Calculated properties

Formula & System & Functional & Remark & Result \\
\hline
(101)-oriented alpha-cristobalite SiO2 with a silanol number of 4.9 OH/nm2 (all single silanols) & reaction O-GaCl2* + H2O → O-GaCl(OH)* + HCl (co-reactant's ligand exchange; following O-H* + GaCl3 → O-GaCl2* + HCl; the grafted Ga is bonded to one O and one OH of the surface), in-plane supercell area of 1.63 nm² & r²SCAN+rVV10 & - & E_HOMO (slab, vs. vacuum, before reaction) -8.41 eV; slab LUMO energy relative to vacuum before the reaction step -2.22 eV; transition-state shift in the cell's outward dipole with respect to the surface before the reaction step 0.46 e Å \\
Cl-terminated Si(100)-(2×1) (one Cl per dimer atom) & etch step ClF3(g) → ClF (near the surface, with no covalent bond to it) + F (held as an anion, near the surface but with no covalent bond to it) + F (on the site's own Si), with the surface's Si-Si parted (the first reaction of ClF3 near the Si-Si dimer bond of (*Si)2(*SiCl)SiCl), simulation cell of 1.18 nm² & r²SCAN+rVV10 & its k-points omit Γ, so the gap may be too wide & HOMO level of the slab before the etch step (E_vac = 0) -6.21 eV; lowest unoccupied level of the slab relative to the vacuum level before reaction -4.71 eV \\
(10-10) face of beta-Si3N4 carrying 4.5 NH2 and 4.5 NH groups per square nanometer & etch step (*N)3SiF + HF(g) + HF(g) → (*N)2SiF2 + *NH + HF(g) (HF breaking the Si-N back bond, with a second HF as the proton's relay), simulation cell of 1.32 nm² & r²SCAN+rVV10 & - & HOMO level of the slab before the etch step (E_vac = 0) -5.01 eV; lowest unoccupied level of the slab relative to the vacuum level before reaction -0.74 eV; E_HOMO − E_vac of the slab (after the step, any gaseous product desorbed) -4.98 eV; bottom of the slab's unoccupied states relative to vacuum at the end of the step, with any evolved gas removed -0.80 eV \\